DFT results

Crystal & Symmetry & System & Functional & Remark & Result \\
\hline
8H-SiC & P63mc & O on the C site (site 3 of 4), with 3.12% oxygen & DFT (PBEsol) & doubtful: the moment doesn't fit the electron count, so bands are partly filled on this k-mesh & calculated occupied-unoccupied gap 0.000 eV \\
Hf3Zr2S6Se4 & P3m1 & neutral missing Hf atom (next to 6 Se), calculated in a cell of 45 atoms & r2SCAN+D3(BJ) & doubtful: the moment doesn't fit the electron count, so bands are partly filled on this k-mesh & calculated occupied-unoccupied gap 0.000 eV \\
Sc8In2Ga2ON11 & Cm & - & HSE06 hybrid DFT & - & calculated occupied-unoccupied gap 0.000 eV \\
In2Al2AsSb3 & P3m1 & neutral As-on-Sb antisite (site 1 of 3), 32-atom cell & r2SCAN meta-GGA & - & calculated occupied-unoccupied gap 0.079 eV \\
SbGaSe2Te & - & As on the Se site (2-fold site) in a sheet, 1 out of 8 & TASK & - & calculated occupied-unoccupied gap 0.000 eV \\
HfSnSe4 (hafnium tin selenide) & P-3m1 & As on the Se site (next to 3 Sn), 1 out of 16 & HSE06 hybrid DFT & - & calculated occupied-unoccupied gap 0.000 eV \\
Y4CSn2 & I4/mmm & Ga substituting for Sn, 1 in 10 & SCAN+rVV10 & - & calculated occupied-unoccupied gap 0.000 eV \\
PtPd12Sn3 & P4/mmm & Zn substituting for Pd (site 2 of 5), 1 in 24 & r2SCAN meta-GGA & - & calculated occupied-unoccupied gap 0.000 eV \\
In2AsSb & Pmc21 & neutral In-on-Sb antisite, 32-atom cell & HSE06 hybrid DFT & - & calculated occupied-unoccupied gap 0.000 eV \\
InAlPSb & Pmm2 & neutral P antisite on the In site (site 2 of 3), calculated in a cell of 24 atoms & vdW-DF-C09 & - & calculated occupied-unoccupied gap 0.000 eV \\
MnPt3O6 & Cmmm & neutral Pt vacancy (6-fold site), 30-atom cell & r2SCAN-L & not the ground state & calculated occupied-unoccupied gap 0.000 eV \\
Ag2SO3 & P21/c & Ga on the S site, 1 out of 8 & DSH & - & calculated occupied-unoccupied gap 1.704 eV; total spin magnetic moment of the cell 1 μB; largest atomic spin magnetic moment 0.347 μB \\